Computed values

Cu4S2SeTe (space group P1) by PBEsol => mean atomic volume 18.5 Å^3/atom
TaMo7 intermetallic (space group R-3m) by PBEsol => mean atomic volume 15.6 Å^3/atom